First-principles data

Ca₂LaMg₅ in I4/mmm | DFT-r2SCAN | real relative permittivity (n² − k²) at 633 nm -11 | imaginary dielectric function ε2(633 nm) 19
In₂GaBi₂ in Ibam | r²SCAN+rVV10 | real relative permittivity (n² − k²) at 633 nm -34 | imaginary dielectric function ε2(633 nm) 28